{"compound": "Ba4TiSn3Si12O36", "space_group": "#149", "method": "r2SCAN meta-GGA", "E_f [eV atom⁻¹]": -2.97}
{"compound": "FeIrZn", "space_group": "Imm2", "method": "r2SCAN meta-GGA", "E_f [eV atom⁻¹]": -0.14}
{"compound": "LuP3O9", "space_group": "Cc", "method": "r2SCAN meta-GGA", "E_f [eV atom⁻¹]": -2.71}
{"compound": "Ti3NbC2P2", "space_group": "#156", "method": "r2SCAN meta-GGA", "E_f [eV atom⁻¹]": -1.09}
{"compound": "ScZrMn17", "space_group": "#1", "method": "r2SCAN meta-GGA", "E_f [eV atom⁻¹]": 0.02}
{"compound": "Sr2CaGa", "space_group": "#123", "method": "r2SCAN meta-GGA", "E_f [eV atom⁻¹]": -0.22}
{"compound": "Pd13Sb2", "space_group": "P-1", "method": "r2SCAN meta-GGA", "E_f [eV atom⁻¹]": -0.26}
{"compound": "ScTi2NiIr2Al3", "space_group": "#38", "method": "r2SCAN meta-GGA", "E_f [eV atom⁻¹]": -0.85}
{"compound": "SrCaMgBr6", "space_group": "P-31c", "method": "r²SCAN+rVV10", "E_f [eV atom⁻¹]": -2.11}
{"compound": "BaZn2Al6", "space_group": "#123", "method": "r2SCAN meta-GGA", "E_f [eV atom⁻¹]": -0.12}
{"compound": "NaAgCuF5", "space_group": "C2/c", "method": "r2SCAN meta-GGA", "E_f [eV atom⁻¹]": -1.90}
{"compound": "La6NiRu2", "space_group": "#12", "method": "r2SCAN meta-GGA", "E_f [eV atom⁻¹]": -0.24}
{"compound": "CsPu3F10", "space_group": "#12", "method": "r²SCAN+U", "E_f [eV atom⁻¹]": -4.01}
{"compound": "Sr4SbAs", "space_group": "#123", "method": "r²SCAN+rVV10", "E_f [eV atom⁻¹]": -1.03}
{"compound": "Zr4FeCoAs2", "space_group": "#6", "method": "r2SCAN meta-GGA", "E_f [eV atom⁻¹]": -0.75}
{"compound": "Gd4Ni11In20", "space_group": "#12", "method": "r2SCAN meta-GGA", "E_f [eV atom⁻¹]": -0.35}